According to rev-vdW-DF2, the transition state for diffusion of O into the Si-terminated ZrSi2(021) surface (axes c < a < b, 1.6 O atoms/nm², between its most stable site on the surface and that up to 2.58 Å deep) has an O height above the topmost atoms of the clean surface of -2.56 Å, a nearest O–Si separation of 1.68 Å, a nearest O–Zr separation of 2.07 Å and a partial charge on O from Bader analysis of -1.58 e.

According to rev-vdW-DF2, an interstitial oxygen impurity just beneath the (10-10) face of ruthenium (the most weakly bound atom of an adsorbed layer of 10.1 O atoms/nm² (7 per cell), with the others left on the surface, most stable site up to 2.15 Å deep) has an O height above the topmost atoms of the clean surface of -0.57 Å, a nearest O–Ru separation of 1.90 Å, a distance d(O–O) to the nearest O of 2.33 Å, a distance from O to its nearest O neighbor in the adlayer of 2.33 Å and a partial charge on O from Bader analysis of -0.92 e.

At the rev-vdW-DF2 level, the transition state for O penetration into the Sc-terminated ScSi(010) surface (axes c < a < b, the most weakly bound atom of an adsorbed layer of 10.3 O atoms/nm² (6 per cell), with the others left on the surface, between its most stable site on the surface and that up to 2.15 Å deep) (remark: the saddle leads to a state with another adatom moved) shows an O height above the topmost atoms of the clean surface of -0.54 Å, a nearest O–Si separation of 1.73 Å, a nearest O–Sc separation of 2.08 Å, a distance from O to its nearest O neighbor in the adlayer of 2.50 Å and a partial charge on O from Bader analysis of -1.48 e.

At the rev-vdW-DF2 level, atomic O on the Si/Ti-terminated C54-TiSi2(131) surface (axes a < b < c, 1.4 O atoms/nm², most stable site) shows an O height above the topmost atoms of the clean surface of 0.85 Å, a nearest O–Si separation of 1.71 Å, a nearest O–Ti separation of 2.05 Å and a partial charge on O from Bader analysis of -1.42 e.